Calculations on a (110) slab of Mn-Fe-Ni compound MnFeNi (Pmmm, orthorhombic) (6.0 Å thick layer) with MACE-MPA-0 (machine-learned potential) yield a surface energy of 2.05 J/m2.